{"compound": "HfNb3V8", "space_group": "P3m1", "method": "r²SCAN", "minimum V–V interatomic distance [Å]": 2.50, "dNN(Nb–V) [Å]": 2.88, "dNN(Hf–V) [Å]": 2.95}
{"compound": "ScNi", "space_group": "Pnma", "method": "r²SCAN", "minimum Ni–Ni interatomic distance [Å]": 2.53, "dNN(Sc–Ni) [Å]": 2.63}
{"compound": "Cs3TlMn2Br8", "space_group": "P-3m1", "method": "r²SCAN+U+rVV10", "dNN(Mn–Br) [Å]": 2.44, "dNN(Tl–Br) [Å]": 3.13, "dNN(Cs–Br) [Å]": 3.44}
{"compound": "Cs2KLaF6", "space_group": "P21/c", "method": "r²SCAN", "dNN(La–F) [Å]": 2.33, "dNN(K–F) [Å]": 2.61, "dNN(Cs–F) [Å]": 3.01}
{"compound": "Tl3PdF6", "space_group": "I4/m", "method": "r²SCAN", "dNN(Pd–F) [Å]": 1.97, "dNN(Tl–F) [Å]": 2.59}
{"compound": "Ca6Mg2Ir", "space_group": "Fm-3m", "method": "r²SCAN", "dNN(Ca–Ir) [Å]": 2.70, "dNN(Ca–Mg) [Å]": 3.83}
{"compound": "C18H18N8NiO2", "space_group": "P-1", "method": "r²SCAN+rVV10", "dNN(O–H) [Å]": 0.99, "dNN(C–H) [Å]": 1.08, "dNN(C–N) [Å]": 1.17, "dNN(Ni–N) [Å]": 2.05}
{"compound": "Zr2PtAl3", "space_group": "R-3m", "method": "r²SCAN", "dNN(Pt–Al) [Å]": 2.61, "dNN(Zr–Al) [Å]": 3.05}
{"compound": "Pu2Br2Cl3", "space_group": "C2/m", "method": "r²SCAN+rVV10", "dNN(Pu–Cl) [Å]": 2.87, "dNN(Pu–Br) [Å]": 3.11}
{"compound": "Ta2ZnAl", "space_group": "Amm2", "method": "r²SCAN", "dNN(Zn–Al) [Å]": 2.49, "dNN(Ta–Zn) [Å]": 2.75, "dNN(Ta–Al) [Å]": 2.77}
{"compound": "Ca3Au2Ga7", "space_group": "R-3m", "method": "r²SCAN", "dNN(Au–Ga) [Å]": 2.65, "minimum Ga–Ga interatomic distance [Å]": 2.68, "dNN(Ca–Au) [Å]": 3.21, "dNN(Ca–Ga) [Å]": 3.21}
{"compound": "YbNi2Ge", "space_group": "P6_3/mmc", "method": "r²SCAN", "dNN(Ni–Ge) [Å]": 2.38, "dNN(Yb–Ni) [Å]": 2.79}
{"compound": "Cs2LiNiBr6", "space_group": "P-3m1", "method": "r²SCAN+U+rVV10", "dNN(Ni–Br) [Å]": 2.52, "dNN(Li–Br) [Å]": 2.67, "dNN(Cs–Br) [Å]": 3.67}
{"compound": "IrPd", "space_group": "Pmmn", "method": "r²SCAN", "minimum Ir–Ir interatomic distance [Å]": 2.65, "dNN(Ir–Pd) [Å]": 2.67}
{"compound": "EuCo2P2", "space_group": "I4/mmm", "method": "r²SCAN", "dNN(Co–P) [Å]": 2.19, "dNN(Eu–P) [Å]": 3.11}
{"compound": "ZrTa5Ru6", "space_group": "P2/m", "method": "r²SCAN", "dNN(Ta–Ru) [Å]": 2.66, "dNN(Zr–Ru) [Å]": 2.69}